First-principles data

rev-vdW-DF2 run on BH adsorbed on Ir(111) finished: closest B(ads)–Ir(surf) contact = 2.11 angstrom, d(B–H) in the adsorbate = 1.20 angstrom